First-principles data

* BaIn$_2$P$_2$ (space group P6$_3$/mmc): G0W0@r2SCAN, with spin-orbit coupling where it matters, at 300 K valence-band density of states mass from G₀W₀ 0.23 m_0